Calculated properties

PtPd₂Hf in Cmcm / r²SCAN / mean imaginary part of the interband dielectric function from 800 to 2500 nm 20
PbCs₂BrCl₃ in I4mm / r2SCAN with spin–orbit coupling / hole-band spin splitting 0.00 meV / coefficient α of the SOC-induced valence-band spin splitting 0.10 eV Å / CB spin splitting 0.00 meV / spin-splitting coefficient α for conduction electrons 0.14 eV Å
CuSrAs₂ in P4/nmm / r²SCAN / size of the Cu NMR quadrupolar coupling C_Q 8.87 MHz / max. NQR freq. (Cu) 4.43 MHz
CaCu10Ag in Pmmm / r²SCAN / ħω_p 5.62 eV / v_F,rms 7.69 ×10⁵ m/s / ρ·λ 12.7 ×10⁻¹⁶ Ω m² / minimum plasma frequency 5.19 eV / maximum plasma frequency 6.11 eV / figure of merit ρλ along the optimal transport axis 10.9 ×10⁻¹⁶ Ω m²
BiAl₂Ca₅ in I4/mcm / r²SCAN / incompressibility 31 GPa
CuPdBaSi₂ in I4̄m2 / r²SCAN (remark: metallic, and in good metals electrons carry most of the heat) / Pugh's ductility index (B/G) 2.23 / longitudinal acoustic velocity 4.16 km/s / v_t 2.21 km/s / Debye-averaged speed of sound 2.46 km/s / Θ_D 273 K / κ_ph,min 0.66 W/m·K
Cm4TiO4Se4 in C2/m / r2SCAN shifted to the HSE06 gap / real part of the refractive index for E ∥ b at 589 nm 2.09 / c-axis refractive index at 589 nm 2.68 / refractive index at 589 nm normal to the bc plane 2.77
ZnFe₃Mn₂ in P4/mmm / r²SCAN / average Bader charge of Mn 0.23 e / average Bader charge of Fe -0.11 e / average Bader charge of Zn -0.13 e
Mn₂LiCl₆ in P1 / r2SCAN+U / net magnetic moment μ 0.0 μ_B/atom
CoScLiSb in F4̄3m / HSE06 / theoretical band-gap energy 1.3 eV
TmDy₃Li₄Te₈ in R3̄m / r2SCAN+rVV10 shifted to the HSE06 gap / n(0) 2.77 / high-frequency dielectric constant ε_∞ 7.69 / RI at 589 nm 3.16 / double refraction at long wavelengths 0.137 / birefringence at 589 nm 0.271 / direct absorption onset at α = 1 μm⁻¹ 2.81 eV
SmGa6 in P4/nbm / r²SCAN / reflectivity for light of wavelength 450 nm 64 % / reflectivity for light of wavelength 550 nm 62 % / reflectivity for light of wavelength 633 nm 64 % / reflectivity for light of wavelength 650 nm 65 %